SnSe2, sheet, +2% biaxial strain in its plane; DFT (PBE); strain-induced change in total energy: 7.411 meV/atom; average in-plane stress σ2D (+ tensile, − compressive): 1.324 N/m